First-principles data

1. ordered In$_{0.5}$Ga$_{0.5}$S, 2D sheet: PET-OMat-S (machine-learned potential) average in-plane Young's modulus of the sheet 58.13 N/m
2. BSb, 2D sheet: PBEsol average in-plane Young's modulus of the sheet 89.84 N/m
3. GaTe, 2D sheet: PBEsol average in-plane Young's modulus of the sheet 58.75 N/m
4. SnSSe, 2D sheet: PBEsol average in-plane Young's modulus of the sheet 64.54 N/m
5. BN, 2D sheet: PET-MAD-S 1.6+D3(BJ) (machine-learned potential) average in-plane Young's modulus of the sheet 247.7 N/m
6. NbSTe, 2D sheet: PET-OMat-S (machine-learned potential) average in-plane Young's modulus of the sheet 46.74 N/m
7. Pb$_2$NBr, 2D sheet: PBEsol average in-plane Young's modulus of the sheet 41.37 N/m
8. BiSbSe$_3$, 2D sheet: PET-MAD-S 1.6 (machine-learned potential) average in-plane Young's modulus of the sheet 53.32 N/m
9. NbS$_2$Cl$_2$, 2D sheet: PET-MAD-S 1.6 (machine-learned potential) average in-plane Young's modulus of the sheet 52.83 N/m
10. In2S3, sheet: PBE average in-plane Young's modulus of the sheet 80.31 N/m
11. TiSeTe, 2D sheet: PBEsol (remark: doubtful: the smearing may have much effect on the result) average in-plane Young's modulus of the sheet 19.01 N/m
12. NbS2, sheet: SevenNet-0 (machine-learned potential) average in-plane Young's modulus of the sheet 72.66 N/m
13. HfSSe, sheet: PBE average in-plane Young's modulus of the sheet 71.53 N/m
14. SnSb2Te4, sheet: PBEsol average in-plane Young's modulus of the sheet 77.97 N/m
15. WTe$_2$, 2D sheet: PBEsol average in-plane Young's modulus of the sheet 94.04 N/m
16. MoTe$_2$, 2D sheet: PW91 average in-plane Young's modulus of the sheet 77.87 N/m
17. ordered Ge$_{0.5}$Sn$_{0.5}$S$_2$, 2D sheet: optB88-vdW average in-plane Young's modulus of the sheet 71.43 N/m
18. MoSeTe, 2D sheet: PET-OMAD-S (machine-learned potential) average in-plane Young's modulus of the sheet 71.59 N/m
19. SnHgSeTe, 2D sheet: PET-OMAD-S (machine-learned potential) (remark: doubtful: it relaxed to a cell whose proportions differ from the given one's by over 8%) average in-plane Young's modulus of the sheet 17.16 N/m
20. PtS2, sheet: PBE average in-plane Young's modulus of the sheet 81.11 N/m
21. MoSSe, 2D sheet: PBEsol average in-plane Young's modulus of the sheet 123.8 N/m
22. GeSSe, 2D sheet: PBE average in-plane Young's modulus of the sheet 59.81 N/m
23. BiSbS$_3$, 2D sheet: PBEsol average in-plane Young's modulus of the sheet 71.99 N/m
24. MoSe$_2$, 2D sheet: LDA average in-plane Young's modulus of the sheet 116.3 N/m